Compound & Space group & Case & Theory & Remark & Substitution energy [eV] \\
\hline
NdPt5 & P6/mmm & Sc substituting for Nd, 1 in 6 & PBEsol & - & 1.07 \\
intermetallic HfNbMn$_{2}$ & No. 123 & W substituting for Nb, on 1 of 8 sublattice sites & LDA & doubtful: it includes the strain energy of another functional's geometry & -0.03 \\
intermetallic Mn$_{2}$CoAl & No. 216 & Pd substituting for Co, on 1 of 8 sublattice sites & MS0 & doubtful: it includes the strain energy of another functional's geometry & -0.91 \\
lanthanum iridium rhodium germanide (La$_{2}$Ir$_{4}$RhGe$_{3}$) & No. 21 & Ag substituting for Ir (site 1 of 3), on 1 of 12 sublattice sites & r²SCAN-L & doubtful: it includes the strain energy of another functional's geometry & 1.63 \\
ordered SnS$_{1.2}$Se$_{0.8}$ & No. 8 & In substituting for Sn (next to 6 S), on 1 of 10 sublattice sites & r²SCAN+D3(BJ) & - & 0.54 \\
CuSbS & Pnma & Nb substituting for Sb, 1 in 8 & r²SCAN & doubtful & 1.01 \\
ordered PtSe$_{1.2}$Te$_{0.8}$ & No. 156 & Cl substituting for Se (site 4 of 6), on 1 of 18 sublattice sites & rVV10 & - & 0.00 \\
CdCN$_{2}$ (cadmium cyanamide) & No. 166 & Ge substituting for C, on 1 of 16 sublattice sites & HSE06 & doubtful: it includes the strain energy of another functional's geometry & 3.33 \\
Cu2HgGeS3Se & Cm & I substituting for Se, 1 in 4 & GAM & doubtful: it includes the strain energy of another functional's geometry & 0.87 \\
Al1 Cu1 Se1 Te1 & No. 24 & S substituting for Se, on 1 of 8 sublattice sites & r²SCAN+rVV10+SOC & - & -0.40 \\
Ti2TaB6 & P6/mmm & Ga substituting for B, 1 in 18 & PBEsol & - & 3.85 \\
Fe3Ge & Pm-3m & Mg substituting for Fe, 1 in 24 & r²SCAN & doubtful: it includes the strain energy of another functional's geometry & 0.93 \\
CoPtPdCu & P4mm & Ga substituting for Cu, 1 in 8 & PBEsol & - & -1.38 \\
Bi1 Si2 Ti5 & No. 69 & Pb substituting for Si, on 1 of 8 sublattice sites & r²SCAN & - & 2.58 \\
intermetallic SrScAg$_{2}$ & No. 123 & Mg substituting for Ag, on 1 of 16 sublattice sites & r²SCAN+SOC & doubtful: it includes the strain energy of another functional's geometry & 0.57 \\
FeGa & R-3m & Mg substituting for Ga (site 1 of 3), 1 in 13 & SevenNet-l3i5 (machine-learned potential) & - & 1.33 \\
Ba2PtCuSb2 & P-6m2 & Ge substituting for Sb (next to 3 Pt), 1 in 8 & r²SCAN+rVV10+SOC & - & 0.68 \\
Mg3ZnO4 & C2/c & In substituting for Mg (site 2 of 2), 1 in 12 & r²SCAN & doubtful & 5.53 \\
zinc-blende indium(III) phosphide & - & Na substituting for In, on 1 of 16 sublattice sites & SevenNet-l3i5 (machine-learned potential) & - & 0.91 \\
intermetallic ScRu$_{2}$Ga$_{2}$ & No. 127 & Cd substituting for Ga, on 1 of 12 sublattice sites & PBEsol & - & 1.54 \\
zinc aluminum sulfide (ZnAl$_{5}$S$_{8}$) & No. 216 & Se substituting for S (next to 3 Al and 1 Zn), on 1 of 32 sublattice sites & r²SCAN & - & 0.61 \\
ZnSiO3 & Ibam & Cu substituting for Si, 1 in 8 & PBEsol & - & 9.73 \\
GaPO2S2 & P1 & Te substituting for S (site 1 of 2), 1 in 12 & optB86b-vdW & doubtful: it includes the strain energy of another functional's geometry & 1.28 \\
hexagonal WC & P-6m2 & V substituting for W, 1 in 18 & r²SCAN & - & 0.07 \\